DFT results

When Y6Cu2C in P2_1/c, #14 is calculated with DFT (r2SCAN), the average QTAIM charge of Y is 1.32 e, the average QTAIM charge of Cu is -2.52 e and the average QTAIM charge of C is -2.42 e. We ran DFT (r2SCAN) on Ag6(PF6)F6 in R-3, #148 and found that its average QTAIM charge of Ag is 0.88 e, its average QTAIM charge of P is 3.99 e and its average QTAIM charge of F is -0.77 e. When Nb4SnGeC2 in P-6m2 is calculated with DFT (r2SCAN), the average QTAIM charge of Nb is 1.33 e, the average QTAIM charge of Sn is -0.67 e, the average QTAIM charge of Ge is -0.92 e and the average QTAIM charge of C is -1.87 e. When RbNaTcBr6 in P-31c, #163 is calculated with r2SCAN+rVV10, the average QTAIM charge of Rb is 0.86 e, the average QTAIM charge of Na is 0.87 e, the average QTAIM charge of Tc is 1.46 e and the average QTAIM charge of Br is -0.53 e. When SrPd5Si2 in Immm is calculated with DFT (r2SCAN), the average QTAIM charge of Sr is 1.42 e, the average QTAIM charge of Pd is -0.55 e and the average QTAIM charge of Si is 0.66 e. When Sc2CH2 in P-3m1, #164 is calculated with DFT (r2SCAN), the average QTAIM charge of Sc is 1.76 e, the average QTAIM charge of C is -2.12 e and the average QTAIM charge of H is -0.70 e. When Ag2SbBS4 in Pmn2_1, #31 is calculated with DFT (r2SCAN), the average QTAIM charge of Ag is 0.43 e, the average QTAIM charge of Sb is 1.22 e, the average QTAIM charge of B is 1.61 e and the average QTAIM charge of S is -0.92 e. We ran r2SCAN+rVV10 on Si3H in R-3m and found that its average QTAIM charge of Si is 0.22 e and its average QTAIM charge of H is -0.66 e. We ran DFT (r2SCAN) on Y2TaPt9 in P4/mmm and found that its average QTAIM charge of Y is 1.80 e, its average QTAIM charge of Ta is 1.88 e and its average QTAIM charge of Pt is -0.61 e. When ZrPd6Al in P4/mmm is calculated with DFT (r2SCAN), the average QTAIM charge of Zr is 1.82 e, the average QTAIM charge of Pd is -0.58 e and the average QTAIM charge of Al is 1.63 e. When Hf6MnRu5 in Immm, #71 is calculated with DFT (r2SCAN), the average QTAIM charge of Hf is 1.51 e, the average QTAIM charge of Mn is -0.84 e and the average QTAIM charge of Ru is -1.64 e. We ran DFT (r2SCAN) on HfAu4Al3 in R-3m, #166 and found that its average QTAIM charge of Hf is 1.79 e, its average QTAIM charge of Au is -1.79 e and its average QTAIM charge of Al is 1.79 e.